First-principles data

Within harmonic transition-state theory on optB88-vdW//rev-vdW-DF2, the loss of one H atom from adsorbed NH3 to the Ru(10-15) surface, leaving NH2* and H* (remark: the same calculation in rev-vdW-DF2 missed its lab check on barriers) is found to have a log10 of the forward rate coefficient in s⁻¹ at 200 °C of 4.4, a log10 of the forward rate coefficient in s⁻¹ at 300 °C of 5.8, a log10 of the forward rate coefficient in s⁻¹ at 400 °C of 6.7, a log10(k_rev/s⁻¹) at 300 °C, per site at unit coverages of 0.5 and a log10 γ at 300 °C, γ = reaction probability per gas-surface collision of 0.0. Within harmonic transition-state theory on RPBE//rev-vdW-DF2, breakdown of CH2CO already adsorbed on molybdenum (111) into CH2* and CO* is found to have a log10 of the forward rate coefficient in s⁻¹ at 200 °C of 5.9, a log10 of the forward rate coefficient in s⁻¹ at 300 °C of 7.1, a log10 of the forward rate coefficient in s⁻¹ at 400 °C of 8.0, a log10(k_rev/s⁻¹) at 300 °C, per site at unit coverages of 6.8 and a log10 γ at 300 °C, γ = reaction probability per gas-surface collision of 0.0. cyclo[C(C)CHCHCHCH]_ads → cyclo[C(C)CCHCHCH]_ads + H_ads at the rhodium (111) surface was studied in harmonic transition-state theory on optB88-vdW//rev-vdW-DF2 (remark: the same calculation in rev-vdW-DF2 missed its lab check on barriers), where its log10 of the forward rate coefficient in s⁻¹ at 200 °C equals 3.1, its log10 of the forward rate coefficient in s⁻¹ at 300 °C equals 5.0, its log10 of the forward rate coefficient in s⁻¹ at 400 °C equals 6.3 and its log10(k_rev/s⁻¹) at 300 °C, per site at unit coverages equals 8.5.